DFT results

Compound & Space group & Functional & Formation energy from the elements [eV/atom] \\
\hline
MnRh$_{2}$Sn & I4/mmm & r²SCAN & -0.59 \\